Simulation summary

compound	symmetry	system	theory	remark	result
amorphous Ta2O5 film surface with an areal OH density of 4.7/nm²	-	reaction O-H* + MoO2Cl2 → O-MoO2Cl* + HCl at a full inhibitor layer of butanethiol (bound by BuSH + OH* → C4H9S* + H2O; 3.1 per nm²), less one molecule per cell,, 1.27 nm² cell	rev-vdW-DF2//r2SCAN+rVV10	not checked against measurements; one patch of a glass that a learned potential made; the separated products may be too high; the slab has a lower form	reaction energy (from the separated reactants to the separated products) -0.24 eV
rutile germanium dioxide	-	H_{i}–As_{Ge} pair, charge 0	r2SCAN	-	Bader charge of O (one atom 4.5 Å from the defect's centre) -1.30 e; Bader charge of Ge (one atom 5.8 Å from the defect's centre) 2.58 e
N on O's site in amorphous InGaZnO4 of low density (5.24 g/cm³)	-	at an O site originally bonded to Ga at 1.81 Å, Ga at 1.86 Å, Zn at 2.00 Å	HSE06 (relaxed in HSE06)	a learned potential made the glass; not checked against measurements, and a related check on crystals missed; the RPA puts such levels lower in energy; one site in one model; includes a lasting rearrangement of the glass	transition level below conduction band (+1/-1) 0.89 eV
an O vacancy near the interface of amorphous Al2O3 on amorphous In3GaZn2O8	-	0.4 Å into the amorphous Al2O3 from interface 1, at a site bonded to 3 Al	HSE06	one site in one model; one charge is only metastable; this method missed its lab check	transition level above valence band of amorphous In3GaZn2O8 (+1/0) 2.82 eV; transition level below conduction band of amorphous In3GaZn2O8 (+1/0) -0.55 eV; transition level above valence band of amorphous Al2O3 (+1/0) 2.66 eV; transition level below conduction band of amorphous Al2O3 (+1/0) 2.78 eV
Cu	Fm-3m	In on Cu's site at the coherent twin boundary on (111)	PBEsol on r2SCAN geometries	not checked against measurements	segregation energy (on the site nearest the fault plane, negative if bound) -0.046 eV
4-layer WSe2 slab with the stacking sequence AbA-BaB-AbA-BaB	-	sites lettered from the bottom, anions in capitals	HSE06 on r2SCAN+rVV10 geometries	not checked against measurements	share of the conduction band minimum on layer 1 from the bottom 14 %; share of the conduction band minimum on layer 2 from the bottom 36 %; share of the conduction band minimum on layer 3 from the bottom 36 %; share of the conduction band minimum on layer 4 from the bottom 14 %
gaseous CF3CHFCHF2	-	name: 1,1,1,2,3,3-hexafluoropropane	binary-encounter-Bethe (BEB) theory on Hartree-Fock orbitals with an ωB97M-V threshold	not checked against measurements; its ionization threshold is unsure	total electron-impact ionization cross section at 200 eV 9.52 Å²; total electron-impact ionization cross section at 500 eV 6.42 Å²; total electron-impact ionization cross section at 1000 eV 4.12 Å²
amorphous SiO2 with 4.1 OH per nm²	-	reaction Ru(tmm)(CO)3 → Ru(tmm)(CO)2* + CO (Ru(tmm)(CO)3 = tricarbonyl(trimethylenemethane)ruthenium) at a full inhibitor layer of (dimethylamino)trimethylsilane (bound by SiMe3(NMe2) + H* → SiC3H9* + C2H7N; 2.8 per nm²), less one molecule per cell,, 1.45 nm² cell, gas at 10 Pa	transition-state theory on optB88-vdW//r2SCAN+rVV10	not checked against measurements; one patch of a glass that a learned potential made; the slab has a lower form; with estimated vibrations	Arrhenius activation energy of the reaction from the adsorbed state (250 °C) 1.79 eV; log10 of the rate constant of the reaction from the adsorbed state in s⁻¹ (250 °C) -5.3; log10 of the reverse rate constant in s⁻¹ (250 °C) 8.6; Arrhenius activation energy of desorption of the gaseous product (250 °C) 0.33 eV; log10 of the rate constant of desorption of the gaseous product in s⁻¹ (250 °C) 12.0; log10 of the reaction probability per collision (250 °C) -15.8
a-In–Ga–Zn–O with cation ratio In:Ga:Zn = 2:1:1	-	O atom (neighbours Zn at 1.92 Å (which has 4 O), Zn at 1.95 Å (4 O), In at 2.15 Å (6 O), Ga at 2.19 Å (5 O); 3.09 Å from the defect) at an O vacancy holding one H (charge +1; as H on metal; the missing O was bonded to 1 Ga and 2 Zn; nearest metals Ga at 1.9 Å, Zn at 2.0 Å, Zn at 2.8 Å, Zn at 3.0 Å and Zn at 3.3 Å)	r2SCAN ΔSCF	not checked against measurements; a learned potential made the glass; without the cell's charged background, about 0.2 eV higher per unit of positive charge	core-level O 1s binding-energy shift (relative to its element's mean in the defect-free film) -0.17 eV
transition state of the gas-phase ligand exchange Cu(dmap)2 + BH3 → CuH(dmap) + BH2OCH(CH2N(CH3)2)(CH3)	-	doublet path, step 1 of 2; dmap: 1-dimethylamino-2-propoxide	ωB97X-D3(BJ)	-	magnitude of the imaginary frequency 109 cm-1; Cu-B distance (additional bond between the two reactants) 2.46 Å; Cu-B Mayer bond order (additional bond between the two reactants) 0.18; total Hirshfeld charge on the first reactant's atoms 0.40 e; net spin population on the first reactant's atoms 0.98
α-Ga2O3	R-3c	F on O's site, charge +1, no free-carrier scattering, 1e20 defects/cm³	r2SCAN + T-matrix and Boltzmann transport	this method missed its lab check on dopants that give free carriers; the defect's scattering is probably a little low	lattice thermal conductivity at 300 K (perpendicular to c) 15.5 W/(m K); lattice thermal conductivity at 300 K (along c) 16.4 W/(m K)
the transition state of the gas-phase reaction NH3 + Si(OCH3)(OSiH3)3 → CH3OH + Si(NH2)(OSiH3)3	-	singlet path; second reactant: a molecular model of a methoxy group; surface modeled: silica	ωB97X-D3(BJ)	-	Si-N distance (forming bond) 1.88 Å; Si-N Mayer bond order (forming bond) 0.81
solid Si4O4Cl8 (SMILES Cl[Si]1(Cl)O[Si](Cl)(Cl)O[Si](Cl)(Cl)O[Si](Cl)(Cl)O1)	-	molecular crystal, space group P-1, 1 formula unit per primitive cell	PBE0-D4//rev-vdW-DF2	the same calculation in rev-vdW-DF2 missed its lab check on differences between like compounds	static sublimation energy (no vibrations) 125.1 kJ/mol; sublimation enthalpy at 298 K 120.4 kJ/mol; D4 dispersion part of the static sublimation energy 144.2 kJ/mol
a-In–Ga–Zn–O with cation ratio In:Ga:Zn = 3:1:1	-	Ga atom (bonded to 4 O; 3.22 Å from the defect) at an O vacancy holding one H (charge +1; as H on metal; the missing O was bonded to 2 In and 1 Zn; nearest metals In at 1.9 Å, In at 2.2 Å, Zn at 3.0 Å, Ga at 3.2 Å and In at 3.7 Å)	r2SCAN	not checked against measurements; a learned potential made the glass; includes a lasting rearrangement of the glass; without the cell's charged background, about 0.2 eV higher per unit of positive charge; with the core hole its sign may differ	initial-state Ga 1s binding-energy shift (relative to its element's mean in the defect-free film) 0.06 eV; initial-state Ga 1s binding-energy shift (relative to the same atom without the defect) 0.10 eV
CH2C(C)O* + O* → CHC(C)O* + OH* on Mo(111)	-	-	RPBE//rev-vdW-DF2	not checked against measurements	reaction energy (each species adsorbed separately) 0.43 eV
a free-standing (10-10) film of 7 cation layers cut from wurtzite (P63mc) GaN	-	bare	r2SCAN+rVV10	this method missed its lab check	change from the bulk in the spacing between cation layers 1 and 2 (counted from the surface, mean of both faces) -2.8 %; change from the bulk in the spacing between cation layers 2 and 3 (counted from the surface, mean of both faces) -0.6 %; change from the bulk in the spacing between cation layers 3 and 4 (counted from the surface, mean of both faces) -0.3 %
ordered In0.125Al0.875N	#8	point defect Ag_{Al}, an ordered alloy, on the 2a site with 4 N neighbours at a mean 1.91 Å	HSE06	-	zero phonon line (electron capture at charge -1) 2.29 eV; relaxation energy (electron capture at charge -1) 0.60 eV; mean phonon energy (electron capture at charge -1) 75 meV; lower bound on the Huang Rhys factor (electron capture at charge -1) 8.0; classical barrier to nonradiative capture (electron capture at charge -1) 1.21 eV; emission peak if radiative (electron capture at charge -1) 1.70 eV
formation of [Zn(C6H5O)(H2O)5]⁺ from [Zn(H2O)6]²⁺ and C6H5O⁻ with release of H2O in aqueous solution	-	ligand, in any protonation state: phenolate	r2SCAN-D4/SMD//B3LYP-D4 with 12 explicit outer waters	the same calculation in ωB97M-V/SMD missed its lab check; the method's mean absolute error on like measurements is 1.9 log units	log10 of the binding constant at 25 °C 2.5
gaseous Ti(OMe)4(OH2)⁻	-	doublet, in loosely held pieces, anion of: aquatetramethoxotitanium	ωB97X-D3(BJ)	-	shortest Ti-O distance 1.900 Å
CHNH(ads) → CH(ads) + NH(ads) on TaSi2(10-12) with Si termination	-	-	harmonic transition-state theory on rev-vdW-DF2	this method missed its lab check on barriers	log10 of the forward rate constant in s⁻¹ (200 °C) 7.8; log10 of the forward rate constant in s⁻¹ (300 °C) 8.8; log10 of the forward rate constant in s⁻¹ (400 °C) 9.5
gas-phase reaction Rh(thd)(cod) + NH3 → Rh(NH2)(cod) + Hthd	-	cod: 1,5-cyclooctadiene, thd: 2,2,6,6-tetramethyl-3,5-heptanedionato	r2SCAN-D4//PBE0-D3(BJ)	not checked against measurements	reaction enthalpy at 298 K 175.8 kJ/mol
anatase TiO2 with 1 Ba for Ti and 2 interstitial H in 8 formula units	-	lowest arrangement found, stress-free, space group P1, the ideal anatase cell's axes a ≤ b	PBEsol	not checked against measurements; its symmetry isn't settled; includes local shifts around the defects	mean polar displacement of Ti along a 0.001 Å; mean polar displacement of Ti along b 0.034 Å; mean polar displacement of Ti along c 0.031 Å; ionic polarization from formal charges 9.8 μC/cm²
Cu at the symmetric tilt GB in hcp Ru with boundary plane (20-21) and tilt axis [1-210]	-	substituting for Ru, 4.18 solute atoms per nm²	PBEsol + Landauer transport	the same calculation in r2SCAN missed its lab check on pure metals' clean boundaries; may not be converged	specific resistance added to the clean boundary's 0.195 fΩ m²; specific resistance 0.667 fΩ m²; mean electron reflection probability 49.9 %; Landauer conductance per area 0.7478 ×10¹⁵ S/m²
a-In–Ga–Zn–O with cation ratio In:Ga:Zn = 4:1:1	-	O atom (bonded to 3 In; 3.88 Å from the defect) at an O vacancy holding two H (charge +2; as one H on metal and a hydroxyl; the missing O was bonded to 2 In, 1 Ga and 1 Zn; nearest metals In at 1.6 Å, Ga at 2.4 Å, In at 2.5 Å, Zn at 2.8 Å and In at 3.7 Å)	r2SCAN	such values missed their lab check; a learned potential made the glass	quadrupole coupling C_Q of ¹⁷O 3.98 MHz; field-gradient asymmetry η 0.56